Computed values

formula, symmetry, theory, remark, result
IrRh2Al3, P-3m1, MACE-MPA-0 (machine-learned potential), -, shear modulus (Hill average) 105.3 GPa; Young's modulus (Hill average) 272.4 GPa; highest zone-centre vibration of the computed cell 306.0 cm⁻¹; energy of mixing from IrAl and RhAl in the Pm-3m structure -1.798 meV/atom; Poisson's ratio (Hill average) 0.293; longitudinal speed of sound in a polycrystal 6.071 km/s
Sn2GeSi9, P31m, DFT (PBEsol), -, shear modulus (Hill average) 46.80 GPa; Young's modulus (Hill average) 117.1 GPa; highest zone-centre vibration of the computed cell 462.1 cm⁻¹; energy of mixing from SnSi3 and GeSi3 in the P3m1 structure -3.023 meV/atom; Poisson's ratio (Hill average) 0.251; Vickers hardness (empirical estimate) 7.067 GPa
Sn2GeSeTe2, Cm, PET-MAD-S 1.6 (machine-learned potential), -, shear modulus (Hill average) 17.46 GPa; Young's modulus (Hill average) 42.97 GPa
Pd4Ni2Si3, Amm2, MACE-MPA-0 (machine-learned potential), -, shear modulus (Hill average) 57.66 GPa; Young's modulus (Hill average) 155.3 GPa
Na4Fe2ZnCdAs4, I-42m, MACE-MPA-0 (machine-learned potential), not the ground state, shear modulus (Hill average) 19.84 GPa; Young's modulus (Hill average) 49.46 GPa; highest zone-centre vibration of the computed cell 182.3 cm⁻¹; energy of mixing from Na2FeZnAs2 and Na2FeCdAs2 in the P-4m2 structure -0.377 meV/atom
Sb4PO4Cl, C2/m, MACE-MPA-0 (machine-learned potential), -, shear modulus (Hill average) 13.66 GPa; Young's modulus (Hill average) 35.49 GPa; highest zone-centre vibration of the computed cell 512.8 cm⁻¹
ZnSiO3, Imm2, SevenNet-0 (machine-learned potential), -, shear modulus (Hill average) 75.17 GPa; Young's modulus (Hill average) 196.5 GPa; Poisson's ratio (Hill average) 0.307
Hf4C3N, Pm-3m, SevenNet-0 (machine-learned potential), -, shear modulus (Hill average) 143.6 GPa; Young's modulus (Hill average) 363.2 GPa; energy of mixing from HfN and HfC in the Fm-3m structure -39.43 meV/atom; Poisson's ratio (Hill average) 0.265; longitudinal speed of sound in a polycrystal 5.909 km/s; transverse speed of sound in a polycrystal 3.342 km/s